Calculated properties

Compound	System	Functional	Remark	Result
aminated monoclinic HfO2(001), with 3.8 bridging NH2 and 3.8 bridging OH per nm²	C atom (in C7H5CoO2; bonded to O and Co, and to N of the surface) of reacted CoCp(CO)2 (turned into C7H7CoNO2 (with NH2 from the slab, on Hf)), coverage 0.95 per nm²	r2SCAN ΔSCF on r2SCAN+rVV10 geometries	not checked against measurements; the surface is metastable, as it has a lower form; other products may be lower	initial-state part of the C 1s shift (relative to C bonded to O and Co in gaseous CoCp(CO)2) 0.19 eV
bare (-111) surface of monoclinic ZrO2	C atom (bonded to O and Co) of intact adsorbed CoCp(CO)2, surface coverage 0.75 nm⁻²	r2SCAN ΔSCF on r2SCAN+rVV10 geometries	not checked against measurements	initial-state part of the C 1s shift (relative to C bonded to O and Co in gaseous CoCp(CO)2) 0.29 eV
clean TiN(100) slab	C atom (in C10H24N3W; bonded to 3 H and C; one of 6 alike) of the adsorbed product of the step W(NtBu)2(NMe2)2 → W(NtBu)2(NMe2)* + NMe2*, surface coverage 0.86 nm⁻²	r2SCAN ΔSCF on r2SCAN+rVV10 geometries	not checked against measurements; the product may have lower forms	initial-state part of the C 1s shift (relative to C bonded to 3 H and C in gaseous W(NtBu)2(NMe2)2, after adding the adsorbate-free surface's work function) -0.06 eV
bare Al(111)	C atom (bonded to 3 H and N; C-N 1.45 Å; one of 4 alike) of intact adsorbed Sn(NMe2)4, coverage 0.91 per nm²	r2SCAN ΔSCF on r2SCAN+rVV10 geometries	not checked against measurements; partly dissociated, with a bond stretched by over 18%; at best metastable, as a reacted form is lower	ΔEB(C 1s), initial-state part (vs. C bound to 3 H and N in gas-phase Sn(NMe2)4, adsorbate-free surface WF added) 0.28 eV